{"formula": "Ba7Ca", "sg": "Fm-3m", "case": "La substituting for Ca, 1 in 4", "xc": "HISS", "near-Fermi-level density of states (DOS, window half-width ≈ 0.4 eV) [states/eV per atom]": 1.463}
{"formula": "Pt3AuZn2", "sg": "P4/mmm, No. 123", "case": "neutral O_i, 24-atom cell", "xc": "r²SCAN", "near-Fermi-level density of states (DOS, window half-width ≈ 0.4 eV) [states/eV per atom]": 0.339}
{"formula": "MnFe2Co3Ni6", "sg": "P2/m, No. 10", "xc": "HSE06", "near-Fermi-level density of states (DOS, window half-width ≈ 0.4 eV) [states/eV per atom]": 0.259, "DOS spin polarization near EF [%]": -19.48, "largest on-site spin moment [μB]": 3.701}
{"formula": "Hf4SiN2", "sg": "Cmcm", "case": "neutral Si vacancy, 42-atom cell", "xc": "HSE06", "near-Fermi-level density of states (DOS, window half-width ≈ 0.4 eV) [states/eV per atom]": 0.298}
{"formula": "CaCu7O12", "sg": "Im-3, No. 204", "xc": "r²SCAN", "near-Fermi-level density of states (DOS, window half-width ≈ 0.4 eV) [states/eV per atom]": 0.413}
{"formula": "Sb2AsS2", "sg": "C2/m, No. 12", "case": "Fe_Sb (3-fold site), 1 in 12", "xc": "rVV10", "remark": "doubtful: the average over energy may be far from the value at the Fermi level itself, and can even change the other way", "near-Fermi-level density of states (DOS, window half-width ≈ 0.4 eV) [states/eV per atom]": 0.164, "DOS spin polarization near EF [%]": -18.47}
{"formula": "VNi6Si", "sg": "P4/mmm, No. 123", "case": "Pt_Ni (next to 8 Ni and 4 Si), 4.17% Pt", "xc": "r²SCAN", "remark": "doubtful: the average over energy may be far from the value at the Fermi level itself, and can even change the other way", "near-Fermi-level density of states (DOS, window half-width ≈ 0.4 eV) [states/eV per atom]": 0.791}
{"formula": "TiTaCo3Cu", "sg": "R3m", "case": "W substituting for Ti, 1 in 4", "xc": "HSE06", "near-Fermi-level density of states (DOS, window half-width ≈ 0.4 eV) [states/eV per atom]": 0.577}
{"formula": "Fe2Si", "sg": "P-3m1, No. 164", "xc": "BEEF-vdW", "near-Fermi-level density of states (DOS, window half-width ≈ 0.4 eV) [states/eV per atom]": 0.621, "DOS spin polarization near EF [%]": 28.74, "largest on-site spin moment [μB]": 2.553}
{"formula": "Ti3Ir2Si3", "sg": "Cmcm", "case": "neutral Ti-on-Si antisite (next to 2 Ir and 7 Ti), 48-atom cell", "xc": "BEEF-vdW", "near-Fermi-level density of states (DOS, window half-width ≈ 0.4 eV) [states/eV per atom]": 0.681}
{"formula": "NbWS3Te", "sg": "Pm", "case": "neutral Te-on-W antisite, 36-atom cell", "xc": "r²SCAN+D3(BJ)", "near-Fermi-level density of states (DOS, window half-width ≈ 0.4 eV) [states/eV per atom]": 0.390}
{"formula": "TiCrAs", "sg": "P-62m, No. 189", "case": "Al_As (next to 6 Cr and 3 Ti), 1 in 9", "xc": "LDA", "near-Fermi-level density of states (DOS, window half-width ≈ 0.4 eV) [states/eV per atom]": 0.874, "largest on-site spin moment [μB]": 0.004}
{"formula": "CaRh2Ge2", "sg": "I4/mmm, No. 139", "case": "neutral Va_Ca, 25-atom cell", "xc": "r²SCAN", "near-Fermi-level density of states (DOS, window half-width ≈ 0.4 eV) [states/eV per atom]": 0.338}
{"formula": "AgCu5Zn4", "sg": "P4/mmm, No. 123", "case": "Li_Ag, 1 in 4", "xc": "PBEsol", "near-Fermi-level density of states (DOS, window half-width ≈ 0.4 eV) [states/eV per atom]": 0.272}
{"formula": "PtCu3", "sg": "Pm-3m, No. 221", "case": "Cd_Pt, 1 in 8", "xc": "HSE06", "remark": "doubtful", "near-Fermi-level density of states (DOS, window half-width ≈ 0.4 eV) [states/eV per atom]": 0.192}
{"formula": "γ-Ni", "case": "W_Ni, 6.25% W", "xc": "rMS-RPBEl", "near-Fermi-level density of states (DOS, window half-width ≈ 0.4 eV) [states/eV per atom]": 1.157, "DOS spin polarization near EF [%]": -59.45, "total spin moment per cell [μB]": 7.363, "largest on-site spin moment [μB]": 0.766}
{"formula": "ZrCrB", "sg": "P4/nmm, No. 129", "case": "neutral B_i, 24-atom cell", "xc": "r²SCAN", "near-Fermi-level density of states (DOS, window half-width ≈ 0.4 eV) [states/eV per atom]": 0.456}
{"formula": "Sr2Ag3Zn4Sn", "sg": "P-4m2", "case": "neutral Sr vacancy, 30-atom cell", "xc": "r²SCAN", "near-Fermi-level density of states (DOS, window half-width ≈ 0.4 eV) [states/eV per atom]": 0.394}
{"formula": "Y2Pt3ZnGa4", "sg": "C222", "case": "Au substituting for Pt (4-fold site), 1 in 9", "xc": "MS-PBEl", "near-Fermi-level density of states (DOS, window half-width ≈ 0.4 eV) [states/eV per atom]": 0.476}
{"formula": "TaNi4Cu", "sg": "F-43m, No. 216", "xc": "MS-PBEl", "near-Fermi-level density of states (DOS, window half-width ≈ 0.4 eV) [states/eV per atom]": 0.698}
{"formula": "SrLaGa2", "sg": "P-1, No. 2", "xc": "HSE03", "near-Fermi-level density of states (DOS, window half-width ≈ 0.4 eV) [states/eV per atom]": 0.646}
{"formula": "Ti2MoPd", "sg": "P4/mmm", "case": "Re substituting for Mo, 1 in 8", "xc": "AM05", "near-Fermi-level density of states (DOS, window half-width ≈ 0.4 eV) [states/eV per atom]": 0.758}
{"formula": "Sc3ZrGe2C2", "sg": "P3m1, No. 156", "case": "Ti_Zr, 1 in 4", "xc": "SG4", "near-Fermi-level density of states (DOS, window half-width ≈ 0.4 eV) [states/eV per atom]": 0.305}
{"formula": "L12 Ni3Ge", "sg": "Pm-3m, No. 221", "case": "Ga_Ge, 12.5% Ga", "xc": "revTPSS", "near-Fermi-level density of states (DOS, window half-width ≈ 0.4 eV) [states/eV per atom]": 0.744}
{"formula": "Nb2Fe3Co", "sg": "R-3m", "case": "Ru substituting for Fe, 1 in 12", "xc": "PBEsol", "near-Fermi-level density of states (DOS, window half-width ≈ 0.4 eV) [states/eV per atom]": 1.297, "DOS spin polarization near EF [%]": 1.93, "total spin moment per cell [μB]": 9.59, "largest on-site spin moment [μB]": 1.080}
{"formula": "VMo4Ge3", "sg": "C2/c", "xc": "LDA", "near-Fermi-level density of states (DOS, window half-width ≈ 0.4 eV) [states/eV per atom]": 0.634}
{"formula": "Sr2Au2Al", "sg": "C2/m", "case": "neutral Al-on-Au antisite (9-fold site), 30-atom cell", "xc": "r²SCAN", "near-Fermi-level density of states (DOS, window half-width ≈ 0.4 eV) [states/eV per atom]": 0.595}
{"formula": "Ta3Mo5", "sg": "P4/mmm, No. 123", "case": "W_Mo (next to 2 Mo and 6 Ta), 1 in 20", "xc": "r²SCAN", "near-Fermi-level density of states (DOS, window half-width ≈ 0.4 eV) [states/eV per atom]": 0.546}
{"formula": "Ag8As", "sg": "I4/mmm, No. 139", "case": "Zn_Ag (next to 11 Ag and 1 As), 1 in 24", "xc": "HSE06", "near-Fermi-level density of states (DOS, window half-width ≈ 0.4 eV) [states/eV per atom]": 0.264}
{"formula": "ordered In1.5Al2.5N3P", "sg": "P3m1, No. 156", "case": "Zn_Al (site 2 of 5), 1 in 15", "xc": "HSE06", "near-Fermi-level density of states (DOS, window half-width ≈ 0.4 eV) [states/eV per atom]": 0.055}
{"formula": "La4GePTe2", "sg": "P2/m", "case": "neutral La vacancy (next to 1 Ge, 2 P and 3 Te), 32-atom cell", "xc": "r²SCAN", "near-Fermi-level density of states (DOS, window half-width ≈ 0.4 eV) [states/eV per atom]": 0.207}
{"formula": "NbS", "sg": "P3m1", "case": "Ce substituting for Nb, 1 in 18", "xc": "WC", "near-Fermi-level density of states (DOS, window half-width ≈ 0.4 eV) [states/eV per atom]": 0.730}